Migration of the C interstitial in Si2Ti (Fddd) (with a the shortest axis and c the longest, at the highest saddle for diffusion along [100], C next to 3 Si and 2 Ti) was studied in DFT (r2SCAN), where its partial charge on carbon from Bader analysis equals -2.35 e and its QTAIM atomic basin volume of C equals 13.2 Å³.
the solution-phase equilibrium [TaF2(OH)4]⁻ ⇄ [TaOF2(OH)3]²⁻ + H⁺ (solvent: water) was studied in DLPNO-CCSD(T)/CBS//B3LYP-D4 plus ωB97M-V/SMD solvation with no outer waters and a literature proton hydration energy (remark: the same calculation in ωB97M-V/SMD missed its lab check; the method's mean absolute error on like measurements is 4.4 log units), where its acid ionization constant (pK_a) at 25 °C equals 9.4.